When bis(ethylcyclopentadienyl)ruthenium adsorbed on a full inhibitor layer of butyl(dimethylamino)dimethylsilane (bound by SiMe2(nBu)(NMe2) + H* → SiC6H15* + C2H7N; 2.1 per nm²) on amorphous SiO2 with 4.1 OH/nm² (lateral cell area: 1.45 nm²) is calculated with ωB97M-V//r2SCAN+rVV10 (remark: not checked against measurements; one patch of a glass that a learned potential made; the slab has a lower form), the adsorption energy for molecular (undissociated) adsorption, negative if favourable is -0.86 eV.
When an O atom (neighbours Ga at 1.84 Å (which has 4 O), Zn at 1.98 Å (4 O), Zn at 2.15 Å (4 O), In at 2.20 Å (5 O)) in amorphous InGaZnO4 generated with a cooling rate of 270 K/ps (pristine structure from quench run 2, 1 eV line broadening, absolute energy scale set by the measured peak of ZnO) is calculated with r2SCAN with half a core hole (remark: such values missed their lab check; a learned potential made the glass), the O K-edge onset energy (σ = 0.25 Mb) is 532.14 eV, the centroid energy of the O K-edge absorption spectrum between 528 and 548 eV is 539.09 eV, the oxygen K-edge absorption peak energy (1st of 4 peaks) is 534.4 eV, the O K-edge absorption peak energy (2nd of 4 peaks) is 538.3 eV, the E_peak (O K-edge absorption, peak 3 of 4) is 543.6 eV and the oxygen K-edge absorption peak energy (4th of 4 peaks) is 547.3 eV.
When H-passivated Si(111) slab, one H per top Si atom, with 5.2 HCl per square nanometre adsorbed on it (lateral cell area of 1.15 nm²) is calculated with r2SCAN+rVV10 (remark: a rebuilt layer, which a real surface needn't reach), the q_Si from Bader analysis before modification, averaged over surface Si that will bond to 1 added H is 0.22 e, the mean net atomic charge (Bader) after modification, surface Si with 1 added H neighbors is 0.92 e, the average backbond length to Si before the modification for surface Si bound to 1 of the added H (intact backbonds only) is 2.352 Å and the d_bb(Si–Si), mean over intact back bonds, after modification, surface Si bonded to 1 added H is 2.344 Å.
We ran BEEF-vdW on rev-vdW-DF2 geometries on an ordered monolayer of the carboxylic acid C11H5F17O2 (R-COOH → RCOO* + ½ H2, R = 1H,1H,2H,2H-perfluorodecyl) on clean Mo(110) single-crystal surface (2.38 molecules per square nanometre, with 1 in the computational cell) (remark: this kind of calculation missed its lab check; such changes were mostly too negative; a carboxylate has bent over, and binds through its carbon too) and found that its Φ_coated − Φ_uncoated is 0.67 eV.